| formula | symmetry | system | functional | cubic forces at classical thermal displacements percent of harmonic | four phonon percent of heat carrying phonons scattering | tunnelling percent of conductivity |
|---|---|---|---|---|---|---|
| KAgNpS3 | Cmcm | at 300 K | r2SCAN | 22 | 21 | 6 |
| YCo3O6 | C2/m | at 300 K | r2SCAN+U | 13 | 4 | 1 |